Computed values

1. Na2IrN (Immm): r2SCAN N(EF) 0.182 per eV per atom
2. La2RhCu2 (Cmcm): r2SCAN N(EF) 0.575 per eV per atom
3. Pd3Pb3Bi4 (Immm), no spin: r2SCAN+rVV10 N(EF) 0.455 per eV per atom
4. TiInB (P-6m2): r2SCAN N(EF) 0.37 per eV per atom
5. YHf2Re6 (Cmcm): r2SCAN N(EF) 0.78 per eV per atom
6. Ti9Ru15Ge8 (Amm2): r2SCAN N(EF) 0.172 per eV per atom
7. AgCu6O8 (Pmn2_1): r2SCAN N(EF) 0.204 per eV per atom